r2SCAN gives orthorhombic Zn3Ag (space group Pnma) a volume of 14.9 Å³ per atom.

r2SCAN predicts that LaCd2 (space group P6/mmm) has a volume of 26.8 Å³ per atom.

r2SCAN predicts that tetragonal Zr2Be3O7 (space group P-421m) has a volume of 9.2 Å³ per atom.

HSE06+D3 gives trigonal ordered Sr0.5Ca0.5In2SbAs (space group P-3m1) a volume of 28.7 Å³ per atom.